Computed values

- NaSScTe (R3m), R3m order with 33% unlike pairs: PBE cell length a 3.980 Å, c 21.49 Å, crystallographic density D$_{x}$ 3.848 g/cc, avg. NN distance r$_{NN}$ 2.784 Å
- NiHg$_{4}$ intermetallic (Im-3m): PET-OMat-S (machine-learned potential) minimum optical phonon frequency ω$_{min}$ at the Γ point (imaginary modes negative) 21.90 1/cm
- bismuth trioxide (P4$_{2}$/mcm): PBEsol average DOS within approximately ±0.2 eV of the Fermi level 0.064 states/eV per atom
- Ti2Ni (Fd-3m), -2.4% uniaxial strain along [001]: r2SCAN calculated band gap 0.00 eV